{"formula": "Ga4S3Te3", "sg": "Cm", "case": "two-dimensional crystal, 2 monolayers", "xc": "DFT-LDA", "electron work function [eV]": 4.97}
{"formula": "FePt3Ga intermetallic", "sg": "C2/c", "case": "(010) surface, 14.5 Å thick layer", "xc": "HSE06 hybrid DFT", "electron work function [eV]": 5.10}
{"formula": "Ca4Ag2InGa intermetallic", "sg": "R-3m", "case": "(11-20) surface, 5.2 Å thick layer", "xc": "GGA-PBEsol", "electron work function [eV]": 3.04}
{"formula": "magnesium vanadium aluminum carbide MgV4AlC2", "sg": "P-6m2", "case": "(11-20) surface, 7.3 Å thick layer", "xc": "r2SCAN meta-GGA", "electron work function [eV]": 3.64}
{"formula": "InSn", "sg": "Pmmn", "case": "(001) surface, 20.1 Å film", "xc": "rev-vdW-DF2", "remark": "doubtful", "electron work function [eV]": 4.22}
{"formula": "BaAgZn2 intermetallic", "sg": "R3m", "case": "(11-20) surface, 9.0 Å thick layer", "xc": "r2SCAN+SOC", "electron work function [eV]": 2.99}
{"formula": "Zn2In3 intermetallic", "sg": "P4/mbm", "case": "(100) surface, 3.6 Å thick layer", "xc": "r2SCAN+SOC", "remark": "doubtful", "electron work function [eV]": 3.99}
{"formula": "NbPd4 intermetallic", "sg": "I4/m", "case": "(100) surface, 15.6 Å thick layer", "xc": "WC", "electron work function [eV]": 4.28}
{"formula": "niobium ruthenium germanide NbRuGe", "sg": "P-6m2", "case": "(11-20) surface, 4.2 Å thick layer", "xc": "r2SCAN meta-GGA", "electron work function [eV]": 4.55}
{"formula": "IrCoCuAl intermetallic", "case": "(110)-oriented slab, approximately 8 Å thick", "xc": "SCAN+rVV10", "electron work function [eV]": 4.92}
{"formula": "Nb8Ir intermetallic", "sg": "Fmmm", "case": "(010) surface, 9.7 Å thick layer", "xc": "HSEsol", "electron work function [eV]": 3.93}
{"formula": "BaSnBi2 intermetallic", "sg": "Cmcm", "case": "(010) surface, 12.3 Å thick layer", "xc": "HSE06 hybrid DFT", "remark": "doubtful", "electron work function [eV]": 2.92}
{"formula": "TiV2 intermetallic", "case": "(10-10)-oriented slab, about 13 Å thick, with zinc in place of the outermost vanadium", "xc": "HSEsol", "electron work function [eV]": 4.04}
{"formula": "BaSrAl2 intermetallic", "sg": "Cmcm", "case": "(110) surface, 8.8 Å thick layer", "xc": "HSE06 hybrid DFT", "electron work function [eV]": 2.76}
{"formula": "ZrTiAs2", "sg": "P-3m1", "case": "(11-20) surface, 5.5 Å film", "xc": "HSE06 hybrid DFT", "electron work function [eV]": 4.07}
{"formula": "Ru2CuAl3 intermetallic", "sg": "Pmma", "case": "(001) surface, 12.6 Å thick layer", "xc": "DFT-LDA", "electron work function [eV]": 4.78}